{"formula": "scheelite-type strontium molybdate", "xc": "DFT-PBE", "formation enthalpy [eV per atom]": -2.58, "expt.": "formation enthalpy = -369.8 kcal/mol (298 K)"}
{"formula": "CoLiP3O9", "sg": "P212121", "xc": "r2SCAN+U", "formation enthalpy [eV per atom]": -2.35}
{"formula": "LiSn2As2", "sg": "P-3m1", "xc": "DFT (r2SCAN)", "formation enthalpy [eV per atom]": -0.22}
{"formula": "PdCs2F4", "sg": "I4/mmm", "xc": "r2SCAN+rVV10", "formation enthalpy [eV per atom]": -2.40}